First-principles data

Pd2TiSb [P4/mmm]; HSE; bulk modulus: 159 GPa
InScLa2O6 [R-3]; MS-PBEl (remark: doubtful: it includes the strain energy of another functional's geometry); formation energy: -2.98 eV per atom
SnGe2Si5 [Pmm2]; optB88-vdW; formation energy: 0.08 eV per atom
HfLaSbO6 [P312]; GGA-PBEsol (remark: without LO-TO splitting); highest zone-center phonon frequency: 643 cm⁻¹
GaTa2Si [R3m]; GGA-PBEsol; lowest optical phonon at the zone centre (negative if imaginary): 127.8 cm⁻¹
Al2Ir2Ge [P-3m1]; BEEF-vdW; density of states within about 0.2 eV of the Fermi level: 0.414 states/eV per atom
ZnHg2Be3S6 [P3m1]; PET-OMAD-S (machine-learned potential) (remark: without LO-TO splitting); highest zone-center phonon frequency: 632 cm⁻¹
RhNaF6 [R-3]; r²SCAN; formation energy: -1.96 eV per atom